Calculated properties

SbTe2F6 [P-1, triclinic] | evGW0 from r2SCAN | lowest direct quasiparticle bandgap at the evGW₀ level 2.70 eV
silver titanate [C2/c, monoclinic] | evGW0 from r2SCAN | lowest direct quasiparticle bandgap at the evGW₀ level 2.90 eV